Relaxed structures from a DFT study of interstitial H near the interface of pseudomorphic Al0.5Ga0.5N on GaN(0001)

They can include metastable forms and reference structures, such as a clean host or a free molecule. Learned potentials proposed many of the starting structures, and made any amorphous part.

A periodic cell (Al40Ga120HN160, charge +1), relaxed in r2SCAN:
321
Lattice="12.7344 0 0 0 11.0283 0 0 0 25.6158" pbc="T T T"
N 3.18 1.832 0.698
N 6.371 1.838 0.722
N 9.547 1.838 0.676
N 12.732 1.838 0.721
N 1.585 4.595 0.698
N 7.955 4.596 0.676
N 11.139 4.599 0.719
N 6.366 7.349 0.676
N 3.185 7.355 0.722
N 9.55 7.354 0.722
N 12.726 7.352 0.674
N 1.592 10.105 0.72
N 4.774 10.103 0.675
N 7.96 10.11 0.721
N 11.137 10.11 0.675
N 4.771 4.593 0.752
Ga 3.17 3.668 1.241
Ga 1.579 0.909 1.333
Ga 4.787 0.903 1.319
Ga 7.968 0.919 1.343
Ga 11.13 0.914 1.33
Ga 6.385 3.672 1.339
Ga 9.542 3.672 1.327
Ga 12.718 3.672 1.333
Ga 7.955 6.431 1.331
Ga 11.142 6.438 1.342
Ga 1.581 6.451 1.319
Ga 4.782 6.451 1.339
Ga 3.188 9.195 1.342
Ga 6.367 9.186 1.327
Ga 9.554 9.193 1.343
Ga 12.721 9.188 1.325
N 1.575 0.901 3.289
N 4.801 0.893 3.28
N 7.964 0.921 3.299
N 11.14 0.922 3.291
N 6.391 3.671 3.295
N 9.547 3.671 3.287
N 12.711 3.673 3.29
N 7.96 6.431 3.292
N 11.141 6.434 3.299
N 1.579 6.47 3.28
N 4.785 6.459 3.295
N 3.186 9.193 3.3
N 6.377 9.189 3.288
N 9.553 9.193 3.299
N 12.721 9.195 3.286
N 3.192 3.683 3.383
Ga 3.195 1.673 3.922
Ga 6.38 1.834 3.938
Ga 9.552 1.838 3.936
Ga 12.725 1.834 3.938
Ga 7.979 4.599 3.938
Ga 11.116 4.599 3.933
Ga 1.456 4.687 3.922
Ga 4.885 4.66 3.93
Ga 3.185 7.361 3.938
Ga 6.388 7.367 3.938
Ga 9.549 7.357 3.932
Ga 12.711 7.376 3.937
Ga 1.578 10.085 3.933
Ga 4.792 10.082 3.937
Ga 7.965 10.112 3.933
Ga 11.136 10.116 3.936
H 3.095 3.621 4.402
N 0.001 1.84 5.888
N 3.185 1.842 5.87
N 6.367 1.839 5.889
N 9.552 1.84 5.89
N 1.595 4.596 5.871
N 4.776 4.596 5.88
N 7.96 4.596 5.89
N 11.143 4.596 5.887
N 0 7.354 5.888
N 3.184 7.353 5.888
N 6.369 7.354 5.89
N 9.551 7.353 5.887
N 1.592 10.11 5.886
N 4.777 10.11 5.888
N 7.959 10.11 5.888
N 11.143 10.111 5.89
Ga 1.587 0.918 6.531
Ga 4.783 0.917 6.532
Ga 7.962 0.918 6.531
Ga 11.141 0.919 6.53
Ga 6.373 3.675 6.534
Ga 9.552 3.676 6.532
Ga 12.73 3.675 6.531
Ga 1.592 6.441 6.533
Ga 4.777 6.44 6.534
Ga 7.962 6.435 6.531
Ga 11.14 6.435 6.53
Ga 3.183 9.192 6.531
Ga 6.371 9.192 6.533
Ga 9.55 9.191 6.529
Ga 12.732 9.193 6.532
Ga 3.188 3.68 6.572
N 1.593 0.921 8.481
N 4.774 0.921 8.48
N 7.958 0.92 8.484
N 11.143 0.92 8.481
N 0.001 3.677 8.481
N 3.183 3.677 8.494
N 6.366 3.677 8.484
N 9.551 3.677 8.482
N 1.592 6.433 8.48
N 4.774 6.433 8.484
N 7.959 6.434 8.482
N 11.142 6.434 8.483
N 0 9.191 8.482
N 3.183 9.191 8.483
N 6.367 9.191 8.482
N 9.55 9.191 8.483
Ga 3.184 1.832 9.129
Ga 6.367 1.837 9.125
Ga 9.552 1.839 9.122
Ga 12.732 1.838 9.124
Ga 1.587 4.6 9.129
Ga 4.78 4.599 9.132
Ga 7.961 4.597 9.122
Ga 11.14 4.596 9.124
Ga -0.001 7.354 9.121
Ga 3.182 7.353 9.125
Ga 6.37 7.354 9.122
Ga 9.549 7.353 9.124
Ga 1.59 10.108 9.124
Ga 4.777 10.109 9.122
Ga 7.958 10.109 9.124
Ga 11.143 10.111 9.121
N 3.185 1.839 11.075
N 6.364 1.837 11.078
N 9.552 1.84 11.072
N 12.732 1.837 11.077
N 1.593 4.597 11.075
N 4.772 4.594 11.081
N 7.96 4.596 11.073
N 11.14 4.594 11.077
N 0.002 7.354 11.072
N 3.18 7.351 11.078
N 6.368 7.354 11.073
N 9.548 7.351 11.078
N 1.589 10.109 11.077
N 4.777 10.111 11.072
N 7.956 10.108 11.078
N 11.144 10.111 11.072
Ga 1.591 0.92 11.712
Ga 4.774 0.918 11.723
Ga 7.96 0.92 11.71
Ga 11.14 0.918 11.72
Ga -0.001 3.677 11.712
Ga 3.181 3.675 11.723
Ga 6.369 3.677 11.712
Ga 9.548 3.675 11.72
Ga 1.589 6.434 11.722
Ga 4.776 6.436 11.712
Ga 7.956 6.432 11.72
Ga 11.143 6.434 11.71
Ga 3.184 9.192 11.71
Ga 6.365 9.19 11.72
Ga 9.551 9.191 11.709
Ga 12.731 9.19 11.72
N 1.622 0.938 13.661
N 4.743 0.901 13.685
N 7.989 0.938 13.66
N 11.111 0.902 13.683
N 0.031 3.695 13.661
N 3.151 3.658 13.685
N 6.398 3.695 13.661
N 9.519 3.659 13.684
N 1.56 6.415 13.685
N 7.927 6.415 13.684
N 4.806 6.452 13.661
N 11.173 6.452 13.66
N 3.214 9.209 13.66
N 6.335 9.172 13.684
N 9.581 9.209 13.66
N 12.703 9.172 13.683
Ga 0 1.839 14.28
Al 3.183 1.838 14.269
Ga 6.368 1.839 14.28
Al 9.55 1.838 14.267
Al 1.591 4.595 14.269
Ga 4.776 4.596 14.281
Al 7.958 4.596 14.268
Ga 11.143 4.596 14.28
Al -0.001 7.353 14.268
Ga 3.184 7.354 14.281
Al 6.367 7.353 14.268
Ga 9.551 7.353 14.279
Ga 1.592 10.11 14.28
Al 4.775 10.109 14.268
Ga 7.959 10.11 14.279
Al 11.142 10.11 14.267
N 3.149 1.819 16.163
N 9.517 1.819 16.162
N 0.029 1.855 16.238
N 6.395 1.855 16.238
N 1.558 4.576 16.163
N 4.803 4.612 16.238
N 7.924 4.576 16.162
N 11.171 4.612 16.237
N 6.333 7.333 16.162
N 12.7 7.333 16.162
N 3.212 7.369 16.238
N 9.579 7.369 16.236
N 1.62 10.127 16.238
N 4.741 10.09 16.163
N 7.987 10.127 16.237
N 11.109 10.09 16.161
Al 1.595 0.922 16.803
Ga 4.766 0.914 16.807
Al 7.962 0.922 16.801
Ga 11.133 0.914 16.805
Al 0.003 3.679 16.802
Ga 3.174 3.671 16.808
Al 6.37 3.679 16.802
Ga 9.541 3.672 16.805
Ga 1.582 6.428 16.807
Al 4.778 6.436 16.803
Ga 7.95 6.428 16.805
Al 11.146 6.436 16.801
Al 3.187 9.193 16.802
Ga 6.358 9.185 16.806
Al 9.554 9.193 16.8
Ga 12.725 9.186 16.805
N 1.626 0.94 18.698
N 7.992 0.939 18.696
N 0.034 3.696 18.698
N 6.399 3.696 18.698
N 4.808 6.452 18.698
N 11.176 6.453 18.696
N 3.217 9.21 18.698
N 9.584 9.21 18.695
N 4.741 0.901 18.768
N 11.109 0.901 18.766
N 3.15 3.657 18.769
N 9.517 3.658 18.766
N 1.558 6.414 18.768
N 7.925 6.414 18.766
N 6.333 9.171 18.766
N 12.701 9.171 18.766
Ga 0.006 1.842 19.333
Al 3.178 1.836 19.335
Ga 6.373 1.842 19.333
Al 9.545 1.835 19.331
Al 1.586 4.592 19.335
Ga 4.781 4.599 19.335
Al 7.953 4.592 19.332
Ga 11.148 4.599 19.332
Al 6.361 7.349 19.332
Al 12.728 7.349 19.332
Ga 3.189 7.356 19.333
Ga 9.556 7.357 19.331
Ga 1.597 10.113 19.332
Al 4.77 10.107 19.332
Ga 7.965 10.113 19.331
Al 11.136 10.106 19.33
N 3.147 1.818 21.232
N 9.513 1.817 21.225
N 1.556 4.573 21.232
N 7.92 4.574 21.227
N 6.329 7.33 21.227
N 12.698 7.331 21.227
N 4.738 10.089 21.227
N 11.105 10.088 21.224
N 0.03 1.856 21.299
N 6.396 1.856 21.299
N 4.803 4.612 21.302
N 11.172 4.612 21.297
N 3.213 7.369 21.299
N 9.58 7.37 21.294
N 1.621 10.127 21.297
N 7.988 10.127 21.295
Al 1.593 0.92 21.862
Ga 4.766 0.913 21.86
Al 7.962 0.92 21.86
Ga 11.131 0.913 21.857
Al 0.001 3.678 21.862
Ga 3.173 3.671 21.865
Al 6.37 3.678 21.863
Ga 9.54 3.67 21.857
Ga 1.58 6.429 21.86
Al 4.778 6.435 21.863
Ga 7.949 6.428 21.858
Al 11.144 6.436 21.859
Al 3.186 9.192 21.86
Ga 6.358 9.185 21.858
Al 9.553 9.192 21.859
Ga 12.723 9.185 21.857
N 1.626 0.939 23.764
N 4.739 0.898 23.828
N 7.993 0.939 23.758
N 11.106 0.899 23.82
N 0.033 3.697 23.764
N 3.147 3.655 23.842
N 6.399 3.698 23.765
N 9.513 3.655 23.82
N 1.554 6.413 23.828
N 7.924 6.413 23.821
N 4.81 6.451 23.765
N 11.175 6.454 23.757
N 3.218 9.21 23.758
N 6.332 9.169 23.821
N 9.585 9.211 23.757
N 12.697 9.171 23.82
Al 3.179 1.828 24.389
Ga 6.374 1.838 24.38
Al 9.546 1.836 24.39
Ga 12.733 1.838 24.379
Al 1.58 4.597 24.389
Ga 4.783 4.6 24.383
Al 7.957 4.595 24.39
Ga 11.14 4.6 24.378
Ga 3.187 7.356 24.38
Al 6.367 7.351 24.39
Ga 9.553 7.356 24.382
Al 12.725 7.352 24.387
Ga 1.593 10.107 24.379
Al 4.773 10.103 24.388
Ga 7.964 10.111 24.381
Al 11.136 10.108 24.39

A periodic cell (Al40Ga120HN160, charge +1), relaxed in r2SCAN:
321
Lattice="12.7344 0 0 0 11.0283 0 0 0 25.6158" pbc="T T T"
N 3.18 1.834 0.679
N 6.362 1.836 0.725
N 9.536 1.837 0.673
N 12.729 1.833 0.733
N 1.588 4.591 0.679
N 4.771 4.591 0.727
N 7.95 4.591 0.679
N 11.136 4.595 0.721
N 3.182 7.348 0.726
N 6.361 7.347 0.68
N 9.547 7.348 0.724
N 12.729 7.346 0.679
N 1.591 10.101 0.722
N 4.77 10.104 0.68
N 7.956 10.107 0.725
N 11.136 10.096 0.673
Ga 1.602 0.91 1.322
Ga 4.768 0.911 1.329
Ga 7.954 0.918 1.338
Ga 11.115 0.902 1.294
Ga 3.175 3.669 1.331
Ga 6.366 3.676 1.342
Ga 9.537 3.672 1.325
Ga 12.733 3.687 1.322
Ga 1.584 6.428 1.328
Ga 4.778 6.431 1.343
Ga 7.948 6.426 1.329
Ga 11.142 6.435 1.34
Ga 3.188 9.187 1.341
Ga 6.358 9.182 1.33
Ga 9.548 9.186 1.338
Ga 12.727 9.18 1.325
N 1.586 0.909 3.294
N 4.767 0.912 3.295
N 7.951 0.917 3.299
N 11.101 0.894 3.269
N 3.171 3.667 3.3
N 6.362 3.674 3.301
N 9.542 3.674 3.292
N 12.724 3.673 3.293
N 1.585 6.427 3.295
N 4.774 6.428 3.302
N 7.952 6.428 3.293
N 11.14 6.431 3.301
N 3.183 9.186 3.302
N 6.362 9.185 3.294
N 9.546 9.185 3.299
N 12.73 9.184 3.292
Ga 12.686 1.808 3.761
Ga 3.185 1.829 3.925
Ga 6.359 1.836 3.924
Ga 9.532 1.842 3.915
Ga 1.586 4.596 3.925
Ga 4.769 4.59 3.928
Ga 7.95 4.595 3.928
Ga 11.13 4.596 3.921
Ga 3.183 7.345 3.924
Ga 6.364 7.349 3.93
Ga 9.542 7.347 3.923
Ga 12.731 7.346 3.929
Ga 1.59 10.096 3.921
Ga 4.775 10.103 3.931
Ga 7.953 10.105 3.923
Ga 11.137 10.09 3.915
H 0.948 2.386 5.486
N 0.115 1.901 5.849
N 3.174 1.826 5.897
N 6.375 1.84 5.885
N 9.575 1.85 5.879
N 1.576 4.584 5.896
N 4.768 4.587 5.889
N 7.954 4.598 5.888
N 11.118 4.615 5.886
N -0.001 7.347 5.89
N 3.188 7.338 5.885
N 6.367 7.352 5.889
N 9.547 7.365 5.884
N 1.602 10.076 5.887
N 4.78 10.107 5.891
N 7.965 10.116 5.884
N 11.166 10.124 5.88
Ga 4.792 0.916 6.526
Ga 7.959 0.92 6.523
Ga 11.092 0.89 6.535
Ga 3.186 3.674 6.541
Ga 6.364 3.678 6.527
Ga 9.536 3.69 6.531
Ga 1.598 6.438 6.527
Ga 4.78 6.425 6.527
Ga 7.957 6.438 6.526
Ga 11.128 6.457 6.529
Ga 0.008 9.175 6.532
Ga 3.205 9.164 6.529
Ga 6.374 9.189 6.525
Ga 9.548 9.195 6.523
Ga 1.68 0.811 6.605
Ga 12.683 3.801 6.606
N 1.603 0.907 8.516
N 4.783 0.919 8.479
N 7.971 0.923 8.477
N 11.167 0.932 8.456
N 3.183 3.674 8.489
N 6.369 3.677 8.482
N 9.553 3.681 8.481
N 12.729 3.688 8.516
N 1.595 6.433 8.481
N 4.779 6.431 8.482
N 7.964 6.437 8.479
N 11.143 6.437 8.484
N 0.007 9.189 8.482
N 3.19 9.187 8.484
N 6.375 9.192 8.478
N 9.561 9.199 8.477
Ga 0.013 1.843 9.135
Ga 3.204 1.842 9.138
Ga 6.375 1.839 9.122
Ga 9.556 1.847 9.12
Ga 1.606 4.605 9.139
Ga 4.78 4.596 9.126
Ga 7.958 4.601 9.121
Ga 11.126 4.609 9.148
Ga 0.004 7.35 9.125
Ga 3.19 7.348 9.126
Ga 6.372 7.355 9.119
Ga 9.55 7.359 9.124
Ga 1.599 10.087 9.148
Ga 4.785 10.109 9.121
Ga 7.963 10.112 9.12
Ga 11.154 10.109 9.12
N 0.003 1.838 11.079
N 3.192 1.839 11.081
N 6.37 1.837 11.075
N 9.562 1.839 11.066
N 1.598 4.598 11.081
N 4.776 4.593 11.079
N 7.964 4.597 11.071
N 11.14 4.597 11.09
N 3.184 7.35 11.079
N 0.004 7.354 11.074
N 6.372 7.354 11.07
N 9.551 7.355 11.076
N 1.594 10.104 11.09
N 4.781 10.111 11.072
N 7.961 10.11 11.073
N 11.15 10.116 11.066
Ga 1.599 0.919 11.717
Ga 4.781 0.916 11.725
Ga 7.965 0.92 11.709
Ga 11.145 0.919 11.726
Ga 0.004 3.68 11.717
Ga 3.187 3.676 11.729
Ga 6.372 3.677 11.711
Ga 9.548 3.675 11.726
Ga 1.593 6.435 11.728
Ga 4.781 6.434 11.711
Ga 7.959 6.434 11.721
Ga 11.145 6.439 11.717
Ga -0.001 9.188 11.727
Ga 3.193 9.188 11.717
Ga 6.37 9.189 11.72
Ga 9.555 9.194 11.709
N 1.626 0.937 13.662
N 4.748 0.9 13.685
N 7.994 0.938 13.657
N 11.114 0.901 13.684
N 0.033 3.694 13.663
N 3.155 3.658 13.687
N 6.401 3.694 13.659
N 9.521 3.657 13.684
N 1.562 6.416 13.687
N 7.93 6.415 13.682
N 4.809 6.451 13.66
N 11.176 6.453 13.663
N 3.219 9.208 13.663
N 6.339 9.172 13.682
N 9.586 9.21 13.657
N 12.704 9.172 13.685
Ga 0.004 1.839 14.285
Al 3.187 1.838 14.271
Ga 6.372 1.839 14.282
Al 9.553 1.838 14.271
Al 1.594 4.595 14.272
Ga 4.78 4.596 14.283
Al 7.96 4.595 14.269
Ga 11.145 4.596 14.283
Al 0.002 7.352 14.273
Ga 3.188 7.352 14.284
Al 6.37 7.352 14.268
Ga 9.553 7.354 14.282
Ga 1.596 10.109 14.283
Al 4.779 10.109 14.271
Ga 7.963 10.111 14.28
Al 11.144 10.109 14.271
N 3.152 1.818 16.163
N 9.519 1.818 16.162
N 0.03 1.854 16.239
N 6.398 1.854 16.236
N 1.559 4.575 16.164
N 4.806 4.611 16.238
N 7.927 4.575 16.162
N 11.173 4.611 16.238
N 6.335 7.332 16.161
N 12.702 7.332 16.164
N 3.214 7.368 16.238
N 9.581 7.369 16.237
N 1.622 10.125 16.238
N 4.744 10.089 16.162
N 7.99 10.126 16.236
N 11.11 10.09 16.163
Al 1.597 0.921 16.805
Ga 4.769 0.913 16.809
Al 7.964 0.921 16.804
Ga 11.135 0.913 16.81
Al 0.005 3.678 16.805
Ga 3.176 3.67 16.809
Al 6.373 3.678 16.804
Ga 9.543 3.671 16.809
Ga 1.585 6.428 16.81
Al 4.781 6.435 16.804
Ga 7.951 6.428 16.808
Al 11.147 6.435 16.804
Al 3.189 9.192 16.804
Ga 6.36 9.184 16.808
Al 9.556 9.192 16.804
Ga 12.727 9.185 16.81
N 1.626 0.938 18.698
N 7.993 0.938 18.697
N 0.034 3.695 18.698
N 6.401 3.695 18.696
N 4.81 6.452 18.697
N 11.177 6.452 18.697
N 3.218 9.209 18.697
N 9.585 9.209 18.697
N 4.743 0.899 18.767
N 11.11 0.899 18.768
N 3.151 3.656 18.767
N 9.518 3.656 18.767
N 1.559 6.413 18.767
N 7.926 6.413 18.766
N 6.335 9.17 18.766
N 12.702 9.17 18.767
Ga 0.007 1.841 19.337
Al 3.179 1.834 19.335
Ga 6.374 1.841 19.335
Al 9.545 1.834 19.335
Al 1.587 4.591 19.335
Ga 4.782 4.598 19.335
Al 7.953 4.591 19.334
Ga 11.149 4.598 19.336
Al 6.362 7.348 19.334
Al 12.729 7.348 19.334
Ga 3.191 7.355 19.335
Ga 9.557 7.355 19.335
Ga 1.599 10.112 19.336
Al 4.771 10.105 19.334
Ga 7.965 10.112 19.335
Al 11.137 10.105 19.335
N 3.146 1.815 21.228
N 9.513 1.815 21.228
N 1.554 4.572 21.228
N 7.921 4.572 21.227
N 6.33 7.329 21.227
N 12.697 7.329 21.227
N 4.738 10.086 21.227
N 11.105 10.086 21.228
N 0.029 1.853 21.299
N 6.396 1.854 21.297
N 4.805 4.611 21.297
N 11.172 4.611 21.298
N 3.213 7.367 21.297
N 9.58 7.367 21.296
N 1.622 10.125 21.298
N 7.988 10.125 21.296
Al 1.594 0.919 21.865
Ga 4.765 0.911 21.862
Al 7.96 0.918 21.862
Ga 11.131 0.911 21.862
Al 0.002 3.676 21.864
Ga 3.173 3.669 21.862
Al 6.369 3.676 21.864
Ga 9.539 3.669 21.86
Ga 1.581 6.426 21.862
Al 4.778 6.433 21.864
Ga 7.947 6.426 21.862
Al 11.144 6.434 21.863
Al 3.187 9.19 21.863
Ga 6.356 9.182 21.862
Al 9.552 9.19 21.862
Ga 12.724 9.182 21.86
N 1.624 0.936 23.764
N 4.738 0.895 23.824
N 7.989 0.936 23.759
N 11.104 0.895 23.826
N 0.032 3.694 23.764
N 3.147 3.653 23.824
N 6.399 3.694 23.761
N 9.511 3.654 23.822
N 1.555 6.41 23.824
N 7.921 6.41 23.823
N 4.808 6.45 23.761
N 11.175 6.452 23.76
N 3.218 9.207 23.76
N 6.33 9.167 23.824
N 9.582 9.207 23.759
N 12.698 9.165 23.822
Ga 0.001 1.837 24.382
Al 3.18 1.834 24.391
Ga 6.367 1.838 24.384
Al 9.54 1.835 24.387
Al 1.588 4.591 24.391
Ga 4.777 4.595 24.386
Al 7.951 4.591 24.392
Ga 11.141 4.596 24.38
Al 6.361 7.347 24.394
Al 12.729 7.346 24.392
Ga 3.186 7.351 24.385
Ga 9.551 7.351 24.383
Ga 1.595 10.105 24.38
Al 4.77 10.104 24.393
Ga 7.959 10.108 24.383
Al 11.136 10.1 24.387

A periodic cell (Al40Ga120HN160, charge -1), relaxed in r2SCAN:
321
Lattice="12.7344 0 0 0 11.0283 0 0 0 25.6158" pbc="T T T"
N 0.004 1.84 0.731
N 3.179 1.838 0.659
N 6.364 1.841 0.704
N 9.541 1.839 0.685
N 1.569 4.606 0.654
N 4.774 4.595 0.703
N 7.972 4.606 0.655
N 11.141 4.602 0.724
N 3.185 7.345 0.727
N 6.36 7.343 0.681
N 9.551 7.363 0.726
N 12.729 7.361 0.68
N 1.595 10.117 0.731
N 4.77 10.086 0.656
N 7.953 10.117 0.731
N 11.138 10.116 0.684
Ga 4.766 0.899 1.312
Ga 11.134 0.924 1.348
Ga 3.162 3.681 1.311
Ga 6.383 3.688 1.323
Ga 9.542 3.678 1.34
Ga 1.581 6.431 1.34
Ga 7.953 6.432 1.34
Ga 6.356 9.18 1.343
Ga 12.729 9.197 1.346
Ga 1.611 0.933 1.377
Ga 7.944 0.933 1.377
Ga 0.003 3.684 1.352
Ga 4.778 6.417 1.375
Ga 11.145 6.443 1.354
Ga 3.189 9.187 1.355
Ga 9.55 9.204 1.358
N 4.77 0.829 3.226
N 3.105 3.717 3.226
N 6.44 3.72 3.234
N 1.626 0.942 3.325
N 7.922 0.942 3.325
N 11.137 0.929 3.304
N 9.561 3.679 3.296
N 12.718 3.681 3.304
N 1.572 6.445 3.296
N 4.774 6.389 3.324
N 7.969 6.446 3.296
N 11.141 6.445 3.307
N 3.175 9.166 3.307
N 6.369 9.164 3.299
N 9.548 9.208 3.31
N 12.731 9.206 3.302
Ga 0.016 1.84 3.934
Ga 9.528 1.841 3.937
Ga 1.572 4.606 3.923
Ga 7.975 4.607 3.922
Ga 11.139 4.599 3.934
Ga 3.188 7.326 3.934
Ga 6.356 7.327 3.938
Ga 9.547 7.368 3.934
Ga 12.732 7.369 3.937
Ga 1.603 10.128 3.934
Ga 4.773 10.083 3.922
Ga 7.94 10.128 3.934
Ga 11.14 10.123 3.939
Ga 3.289 1.9 3.969
Ga 6.255 1.9 3.966
Ga 4.772 4.471 3.965
H 4.77 2.756 4.598
N 9.554 1.84 5.899
N 12.724 1.84 5.897
N 1.591 4.596 5.891
N 7.954 4.596 5.891
N 11.139 4.596 5.896
N 3.176 7.362 5.899
N 6.368 7.363 5.901
N 9.549 7.351 5.895
N 12.73 7.352 5.897
N 1.58 10.106 5.897
N 4.772 10.115 5.891
N 7.963 10.106 5.897
N 11.14 10.111 5.9
N 3.139 1.816 5.953
N 6.405 1.816 5.952
N 4.772 4.644 5.951
Ga 1.569 0.91 6.542
Ga 4.772 0.932 6.526
Ga 7.974 0.91 6.542
Ga 11.139 0.923 6.524
Ga 0.001 3.677 6.522
Ga 3.19 3.672 6.526
Ga 6.354 3.672 6.526
Ga 9.543 3.677 6.522
Ga 1.593 6.432 6.522
Ga 7.952 6.432 6.522
Ga 11.139 6.432 6.523
Ga 4.772 6.458 6.542
Ga 3.179 9.199 6.521
Ga 6.365 9.2 6.521
Ga 9.548 9.188 6.524
Ga 12.73 9.188 6.525
N 1.576 0.914 8.508
N 4.772 0.919 8.496
N 7.967 0.914 8.508
N 11.139 0.92 8.488
N 3.178 3.68 8.496
N 6.365 3.679 8.498
N 9.547 3.678 8.486
N 12.73 3.677 8.489
N 1.588 6.435 8.486
N 4.771 6.449 8.508
N 7.956 6.435 8.486
N 11.139 6.433 8.488
N 3.178 9.195 8.489
N 6.365 9.195 8.487
N 9.548 9.189 8.49
N 12.729 9.189 8.488
Ga 3.178 1.839 9.11
Ga 6.366 1.837 9.113
Ga 9.552 1.841 9.12
Ga 12.726 1.84 9.123
Ga 1.59 4.597 9.114
Ga 4.771 4.601 9.113
Ga 7.956 4.597 9.115
Ga 11.138 4.595 9.114
Ga 3.176 7.358 9.121
Ga 6.367 7.36 9.118
Ga 9.546 7.351 9.116
Ga 12.731 7.353 9.113
Ga 1.584 10.107 9.122
Ga 4.773 10.113 9.115
Ga 7.957 10.107 9.122
Ga 11.14 10.111 9.114
N 3.181 1.841 11.076
N 6.362 1.838 11.081
N 9.551 1.843 11.08
N 12.726 1.84 11.086
N 1.589 4.599 11.076
N 4.769 4.597 11.081
N 7.959 4.599 11.076
N 11.136 4.596 11.079
N 3.175 7.354 11.085
N 6.368 7.357 11.079
N 9.545 7.352 11.08
N 12.732 7.355 11.074
N 1.585 10.107 11.085
N 4.774 10.111 11.077
N 7.954 10.107 11.085
N 11.141 10.112 11.075
Ga 1.589 0.922 11.701
Ga 4.77 0.92 11.71
Ga 7.957 0.922 11.701
Ga 11.137 0.919 11.716
Ga 3.178 3.677 11.71
Ga 6.364 3.679 11.7
Ga 9.546 3.678 11.714
Ga 12.731 3.68 11.704
Ga 1.585 6.434 11.714
Ga 4.773 6.436 11.7
Ga 7.954 6.434 11.714
Ga 11.14 6.435 11.702
Ga 3.181 9.193 11.705
Ga 6.361 9.191 11.716
Ga 9.549 9.192 11.704
Ga 12.728 9.19 11.714
N 1.619 0.939 13.659
N 4.741 0.903 13.682
N 7.988 0.939 13.659
N 11.108 0.902 13.685
N 0.028 3.697 13.66
N 3.148 3.66 13.682
N 6.396 3.697 13.658
N 9.517 3.661 13.684
N 1.556 6.417 13.684
N 7.925 6.417 13.684
N 4.803 6.454 13.658
N 11.171 6.454 13.658
N 3.212 9.211 13.661
N 6.332 9.175 13.685
N 9.579 9.21 13.66
N 12.699 9.174 13.684
Al 3.18 1.84 14.259
Ga 6.365 1.841 14.271
Al 9.547 1.84 14.261
Ga 12.732 1.841 14.272
Al 1.589 4.597 14.26
Ga 4.773 4.598 14.27
Al 7.956 4.597 14.26
Ga 11.14 4.598 14.273
Ga 3.181 7.355 14.272
Al 6.364 7.354 14.26
Ga 9.549 7.355 14.273
Al 12.731 7.354 14.261
Ga 1.589 10.112 14.272
Al 4.772 10.112 14.261
Ga 7.957 10.112 14.272
Al 11.139 10.111 14.262
N 3.147 1.821 16.155
N 9.515 1.821 16.157
N 0.026 1.858 16.232
N 6.394 1.857 16.231
N 1.555 4.578 16.156
N 4.802 4.614 16.23
N 7.923 4.578 16.156
N 11.169 4.615 16.233
N 6.331 7.335 16.156
N 12.698 7.335 16.157
N 3.21 7.372 16.232
N 9.578 7.372 16.232
N 1.617 10.129 16.232
N 4.739 10.092 16.157
N 7.986 10.129 16.232
N 11.106 10.092 16.157
Al 1.593 0.924 16.795
Ga 4.764 0.917 16.8
Al 7.96 0.924 16.795
Ga 11.131 0.916 16.801
Al 0.001 3.681 16.796
Ga 3.172 3.674 16.799
Al 6.368 3.681 16.795
Ga 9.54 3.674 16.8
Ga 1.58 6.431 16.8
Al 4.776 6.438 16.794
Ga 7.948 6.431 16.8
Al 11.143 6.438 16.797
Al 3.184 9.195 16.795
Ga 6.356 9.188 16.8
Al 9.552 9.195 16.797
Ga 12.723 9.188 16.801
N 1.623 0.942 18.688
N 7.991 0.941 18.688
N 0.031 3.699 18.688
N 6.4 3.699 18.687
N 4.807 6.456 18.686
N 11.174 6.456 18.689
N 3.215 9.213 18.687
N 9.583 9.213 18.689
N 4.74 0.902 18.758
N 11.107 0.902 18.758
N 3.148 3.66 18.757
N 9.516 3.659 18.758
N 1.556 6.417 18.758
N 7.925 6.417 18.758
N 6.332 9.174 18.757
N 12.698 9.174 18.759
Ga 0.004 1.844 19.331
Al 3.175 1.837 19.328
Ga 6.372 1.845 19.329
Al 9.544 1.837 19.329
Al 1.583 4.595 19.329
Ga 4.78 4.602 19.329
Al 7.952 4.595 19.329
Ga 11.147 4.603 19.331
Ga 3.188 7.359 19.329
Al 6.36 7.352 19.327
Ga 9.556 7.36 19.332
Al 12.726 7.353 19.331
Ga 1.596 10.116 19.331
Al 4.768 10.108 19.329
Ga 7.964 10.116 19.331
Al 11.135 10.109 19.332
N 3.144 1.819 21.216
N 9.513 1.819 21.218
N 1.551 4.578 21.217
N 7.922 4.578 21.217
N 6.329 7.333 21.215
N 12.695 7.336 21.22
N 4.737 10.088 21.218
N 11.104 10.092 21.222
N 0.027 1.858 21.288
N 6.396 1.858 21.286
N 4.804 4.616 21.285
N 11.171 4.617 21.288
N 3.212 7.372 21.285
N 9.58 7.375 21.29
N 1.619 10.129 21.288
N 7.988 10.129 21.288
Al 1.592 0.923 21.863
Ga 4.763 0.915 21.859
Al 7.962 0.923 21.863
Ga 11.13 0.917 21.868
Al 0 3.68 21.862
Ga 3.171 3.673 21.859
Al 6.37 3.681 21.859
Ga 9.54 3.672 21.862
Ga 1.579 6.433 21.862
Al 4.777 6.439 21.86
Ga 7.947 6.432 21.861
Al 11.144 6.439 21.866
Al 3.183 9.194 21.863
Ga 6.357 9.185 21.863
Al 9.553 9.197 21.868
Ga 12.722 9.189 21.867
N 6.403 3.701 23.746
N 4.809 6.459 23.748
N 1.622 0.941 23.751
N 4.738 0.897 23.809
N 7.995 0.941 23.751
N 11.105 0.903 23.823
N 0.029 3.696 23.75
N 3.143 3.659 23.809
N 9.517 3.656 23.814
N 1.553 6.42 23.813
N 7.923 6.42 23.813
N 11.176 6.458 23.756
N 3.212 9.209 23.751
N 6.334 9.169 23.814
N 9.584 9.217 23.759
N 12.697 9.176 23.822
Ga 0.005 1.843 24.4
Al 3.176 1.837 24.391
Ga 6.371 1.842 24.384
Al 9.543 1.838 24.406
Al 1.58 4.599 24.387
Ga 4.778 4.602 24.383
Al 7.959 4.599 24.387
Ga 11.145 4.601 24.393
Al 6.36 7.35 24.403
Ga 3.188 7.354 24.397
Ga 9.553 7.361 24.395
Al 12.729 7.356 24.402
Ga 1.596 10.117 24.4
Al 4.769 10.101 24.389
Ga 7.959 10.117 24.4
Al 11.136 10.112 24.405
